H2O2 oxidation of the Si–H bond of the Si model cluster Si(SiH3)2(OH)–H in water, extra explicit H2O: 3, etchant: 1 mol/L, reaction type: multistep oxidation by DLPNO-CCSD(T)/CBS//B3LYP-D4 plus ωB97M-V/SMD solvation (remark: this method missed its lab check; in ωB97M-V/SMD it lies below a neighboring minimum, so is no barrier from that side) → free energy of TS1 (Si–O formation with H transfer) relative to the isolated reactants at 25 °C 80.8 kJ/mol
aqueous cleavage of the Ge-Ge bond of GeH3-GeH3 (a cluster model of germanium) by NH2O⁻, with 3 extra water molecules treated explicitly, 1 mol L⁻¹ etchant, direct pathway involving no adduct by PBE0-D3(BJ)/SMD//B3LYP-D4 (remark: this method missed its lab check; the vibrations don't confirm a saddle) → G_rel of the first TS (Ge-O forming, Ge-Ge breaking) at 25 °C, referenced to the free reactants 95.4 kJ/mol